Calculated properties

crystal  symmetry  system  theory  average volume per atom [Å^3/atom]
Pb₃Cd₂S₂Te₃  R3m, rhombohedral  -  r²SCAN+rVV10  35.9
Al₂In₂Sc₃N₇  R3̄m, rhombohedral  (0001) biaxial strain, ε = +2%  PBEsol  11.1
Na₂CsSbSe₃S  Cm, monoclinic  -  PBEsol  31.8
Al₂Os₂LaB  P4/mmm, tetragonal  -  LDA  16.2
GaB₄As₃PSb  P1, triclinic  -  SevenNet-l3i5 (machine-learned potential)  15.6
TaTi2W3  P4/mmm  -  HSE06  16.1
rock-salt MgSe  Fm-3m  at 1.5 GPa  WC  19.9
B5N2P2As  I-4m2  -  r2SCAN  9.6